First-principles data

compound	space group	system	theory	calculated lowest direct bandgap [eV]
BaSr2CaO4	Cmmm, No. 65	-1.6% biaxial strain parallel to (001)	r²SCAN	3.257